First-principles data

GaN, arsenic-manganese pair (AsN–MnGa), charge -1, spin 5/2, about C3v symmetry, nucleus: N with 4 Ga at 1.96 to 1.99 Å, 2.68 Å from the atom with the most spin
functional: DFT-HSE06
¹⁴N principal hyperfine coupling constant (smallest in magnitude): 4.70 MHz
¹⁴N HFC principal value A$_{ii}$ (second largest in magnitude): 4.70 MHz
largest-magnitude principal value of the ¹⁴N hyperfine tensor: 5.88 MHz
core-polarization correction to the ¹⁴N Fermi-contact hyperfine coupling: -0.23 MHz